Simulation summary

Within HSE06 hybrid DFT, Sc2Sb2SeS (space group P4mm) (remark: doubtful: it includes the strain energy of another functional's geometry) is found to have an enthalpy of mixing ΔH<sub>mix</sub> from the P4/nmm end members ScSbS and ScSbSe of 9.188 meV per atom.
Within DFT-LDA, the point defect P<sub>S</sub> (site 4 of 6) in ZrSn<sub>4</sub>S<sub>6</sub>Se<sub>4</sub> (space group No. 156) (substitution level 1/18) is found to have a total magnetic moment per cell of 1 Bohr magnetons and a maximum atom-resolved spin moment of 0.552 Bohr magnetons.